Computed values

(0001)-oriented CaBi2O4 surface (R-3m, #166), terminated by Bi over O, from the bulk band edges | r2SCAN+rVV10 | ionisation energy 4.70 eV